DFT results

When an ordered monolayer of the carboxylic acid C9H18O2 (R-COOH → RCOO* + H*, R = octyl, H* on a surface anion) on bare m-HfO2(-111) surface (4.58 molecules per nm², 2 per cell) is calculated with BEEF-vdW on rev-vdW-DF2 geometries (remark: this kind of calculation missed its lab check; such changes were mostly too negative), the surface-dipole contribution to the work function change on coating (vacuum-level step, no band bending) is -1.43 eV.
We ran r2SCAN+rVV10 on a Ge dangling bond back-bonded to three Ge atoms near the HfO2/Ge(001) interface (0.7 Å into the Ge from interface 2, the lower (001) face of Ge against HfO2, total charge 0, reaction: Ge• + H2 → Ge-H + H) (remark: one path at one site in one model; the released atom ends up bonded, not free; an end point may not be fully relaxed; the path dips below its end; not checked against measurements) and found that its ΔEFS vs. DB⁰ + H2(g) is 0.66 eV.
When V_O near the a-ZrO2/a-Al2O3 interface (3.1 Å into the amorphous Al2O3 from interface 2, at a site bonded to 3 Al, Fermi level at the VBM of amorphous ZrO2, against O2 molecules) is calculated with HISS (remark: one site in one model; not checked against measurements), the formation energy (q = +1) is 2.29 eV and the formation energy (q = 0) is 6.62 eV.
When Mo(HI)(NH)I bound to the (001) face of β-Mo2N terminated by both molybdenum and nitrogen is calculated with rev-vdW-DF2 (remark: the program warned about an electronic state; some starts fell apart, so it may be short-lived), the minimum Mo-Mo bond length between adsorbate and surface is 2.53 Å, the shortest I-Mo distance (adsorbate I, surface Mo) is 2.82 Å, the shortest N-Mo distance (adsorbate N, surface Mo) is 2.01 Å, the maximum Mo-I bond length within the adsorbate is 2.91 Å, the iodine–hydrogen bond length in the adsorbate is 1.69 Å and the molybdenum–nitrogen bond length in the adsorbate is 1.88 Å.
When a free pair of neutral niobium and tungsten atoms (lowest electronic state found, classical scattering by the repulsive part of the potential, Nb striking W at rest, by laboratory energy) is calculated with scalar-relativistic r2SCAN (remark: not checked against measurements), the nuclear stopping cross-section εn at an incident energy of 151 eV is 312 eV Å², the nuclear stopping cross-section εn at an incident energy of 452 eV is 641 eV Å², the nuclear stopping cross-section εn at an incident energy of 1505 eV is 1270 eV Å² and the nuclear stopping cross-section εn at an incident energy of 4516 eV is 2130 eV Å².
We ran B2GP-PLYP-D3(BJ)//ωB97X-D3(BJ) on the I-loss channel forming CI⁻ in DEA to gaseous CI2 (remark: not checked against measurements) and found that its Eth (thermochemical, 0 K) is 0.37 eV.
When a freestanding 1.07-nm-thick (111)-oriented thin film of nickel monoaluminide (Pm-3m) (13 atomic layers, both faces Al-terminated, 300 K, current along [10-1]) is calculated with DFT (r2SCAN) (remark: not checked against measurements), the conductance per unit width in the ballistic limit is 9.43 G₀/nm, the ballistic conductance per unit cross-sectional area is 0.680 ×10¹⁵ S/m², the Sharvin conductance per unit area relative to the bulk value is 0.662 and the CRTA conductivity divided by the bulk value at identical τ is 0.675.
When trimethylaluminium adsorbed on bare W(110) slab (1.13 nm² cell) is calculated with r2SCAN+rVV10, the molecular adsorption energy (negative if bound) is -2.26 eV.
When an In atom (bonded to 5 O; 3.52 Å from the defect) at an O vacancy (charge +2; the missing O was bonded to 2 In and 2 Zn; nearest metals Zn at 2.5 Å, Zn at 2.5 Å, In at 2.5 Å, In at 3.0 Å and Zn at 3.1 Å) in amorphous mixed oxide of indium, gallium and zinc in the atomic proportions 2:1:3 is calculated with HSE06 on r2SCAN geometries (remark: such values missed their lab check, which had only other elements; a learned potential made the glass), the ¹¹⁵In NMR quadrupolar coupling parameter C_Q is -169 MHz.
When a vacuum-separated Hf0.5Zr0.5O2 (001) slab containing 6 cation layers and constructed from the monoclinic structure (space group P21/c) (Hf and Zr in alternate planes, with 2 × (O replaced by 2 F) on each face per 27 Å² cell) is calculated with r2SCAN on r2SCAN+rVV10 geometries (remark: not checked against measurements), the specific surface energy (mean of both faces, relative to the crystal and free HF and H2O at 0 K) is -1.10 J/m2, the total energy referenced to the monoclinic (P21/c) bulk crystal and isolated HF and H2O at T = 0 K is -303.5 meV per cation, the parent-crystal ΔE vs. bulk monoclinic (P21/c) is 0.3 meV per cation, the ΔE_rxn per O exchanged for 2 F (clean-slab reference, HF consumed, H2O formed, negative if favored) is -2.298 eV and the absolute vacuum-level difference between the two surfaces is 0.02 eV.
When an H atom (neighbours Zn at 1.65 Å (which has 3 O), Zn at 1.76 Å (3 O); nearest O at 2.75 and 2.88 Å) at an O vacancy holding two H (charge 0; as two H on metals; the missing O was bonded to 4 Zn; nearest metals Zn at 1.9 Å, Zn at 2.0 Å, Zn at 2.1 Å, Zn at 2.1 Å and Zn at 3.7 Å) in amorphous mixed oxide of indium, gallium and zinc in the atomic proportions 1:1:4 is calculated with HSE06 on r2SCAN geometries (remark: such values missed their lab check, which had only other elements; a learned potential made the glass; includes a lasting rearrangement of the glass), the quadrupolar coupling C_Q(²H) is 0.073 MHz and the η (EFG) is 0.18.
When (Mg, Sn)-codoped w-GaN with Mg on 25% and Sn on 25% of cation sites (stress-free, one quasi-random Ga24Mg12Sn12N48 cell, single domain) is calculated with DFT-PBEsol (remark: not checked against measurements; the gap is narrow, which makes responses unsure), the stiffness matrix element C11 is 260 GPa, the stiffness matrix element C12 is 108 GPa, the stiffness matrix element C13 is 87 GPa, the stiffness matrix element C33 is 267 GPa and the stiffness matrix element C44 is 69 GPa.
We ran scalar-relativistic r2SCAN on a free pair of neutral argon and zirconium atoms (lowest electronic state found, spin-unrestricted) and found that its S² expectation value at an internuclear distance of 0.25 Å is 2.06, its S² expectation value at an internuclear distance of 0.3 Å is 2.09, its S² expectation value at an internuclear distance of 0.35 Å is 2.39, its S² expectation value at an internuclear distance of 0.4 Å is 0.00, its S² expectation value at an internuclear distance of 0.45 Å is 0.00 and its S² expectation value at an internuclear distance of 0.5 Å is 0.00.
We ran ωB97X-D3(BJ) on the reactant complex of the gas-phase reaction RuCp2 + C6H5OH → Ru(OC6H5)Cp + CpH (singlet; second reactant: a molecular model of a phenolic hydroxyl; surface modeled: an oxidised carbon mask, or a resist) and found that its S_rel (298 K, 1 bar, separated reactants as zero) is -154.0 J/(mol K) and its net Hirshfeld charge on the first reactant moiety is 0.06 e.
We ran optB88-vdW//rev-vdW-DF2 on CH3C(CH2)NH* → CH3C(CH2)N* + H* on the Si-terminated NiSi2(111) surface (remark: the same calculation in rev-vdW-DF2 missed its lab check) and found that its activation energy from the adsorbed reactant is 1.27 eV.
When an In atom (bonded to 6 O; 3.73 Å from the defect) at interstitial H (charge +1; as a hydroxyl; nearest metals In at 2.4 Å, Ga at 2.6 Å, In at 2.7 Å, In at 2.9 Å and Ga at 3.2 Å) in amorphous In-Ga-O with In:Ga = 3:1 is calculated with LAK on r2SCAN geometries (remark: such values missed their lab check, which had only other elements; a learned potential made the glass), the ¹¹⁵In NMR quadrupolar coupling parameter C_Q is -238 MHz.